{"formula": "InAuO", "sg": "Cmme", "xc": "PBE", "lattice constant a [Å]": 6.407, "lattice constant b [Å]": 8.479, "lattice constant c [Å]": 4.764, "density [g/cm³]": 8.412, "mean distance to the nearest neighbour [Å]": 2.157}
{"formula": "Ge4SSe3", "sg": "Pm", "case": "+1% uniaxial strain along [001]", "xc": "rev-vdW-DF2", "lattice constant a [Å]": 4.357, "lattice constant b [Å]": 3.843, "lattice constant c [Å]": 10.99, "density [g/cm³]": 5.050, "mean distance to the nearest neighbour [Å]": 2.544, "shortest distance from Se to its first shell of neighbours [Å]": 2.587}